DFT results

Task: estimate the HSE06 on r2SCAN+rVV10 geometries result for polar orthorhombic (Pca21) ZrO2 with Ga on 6.25% of the cation sites and compensating vacancies on 1.56% of the O sites (film orientation (001), -1% biaxial strain, Zr30Ga2O63 simulation cell, one quasi-random structure) (remark: not checked against measurements).
Answer: theoretical band gap (counting any defect levels) 5.20 eV

Q: What does transition-state theory on optB88-vdW//r2SCAN+rVV10 give for the reaction Mo(C6H6)2 → Mo(C6H6)* + C6H6 on amorphous Al2O3 with 7.2 OH per nm² (1.11 nm² cell, gas at 10 Pa) (remark: r2SCAN+rVV10 missed its lab check on sticking probabilities; a higher saddle may lie on the way; a lower path may exist; an upper limit; one patch of a glass that a learned potential made; the slab has a lower form)?
A: The Arrhenius activation energy of the reaction from the adsorbed state (250 °C) is 1.60 eV and the log10 of the rate constant of the reaction from the adsorbed state in s⁻¹ (250 °C) is -1.9.

Q: What does harmonic transition-state theory on optB88-vdW//rev-vdW-DF2 give for the reaction Ta(NH3)Cp(CO)2* → Ta(NH3)Cp(CO)* + CO* on N-terminated ε-TaN(10-11) (remark: the same calculation in rev-vdW-DF2 missed its lab check on barriers; the barrier may be far too high, as the path may not begin at the reactant's lowest pose; an earlier saddle may be higher)?
A: The log10 of the backward rate constant in s⁻¹ (300 °C, per site at unit coverages) is 8.3.

Task: estimate the ωB97M-V//ωB97X-D3(BJ) result for gaseous MoMeF2⁺ (triplet, cation of: difluoro(methyl)molybdenum) (remark: the singlet is spin-contaminated, so the true gap is probably about twice this).
Answer: electronic energy of the singlet relative to the triplet 0.32 eV